Al₂BP₃ [I4̄m2], neutral P self-interstitial (Pᵢ), 30-site supercell by HSE06 => calculated widest gap near the Fermi level 0.590 eV, calculated gap between filled and empty levels 0.590 eV, net spin moment of the cell 0.999 μB, largest spin moment on one atom 0.243 μB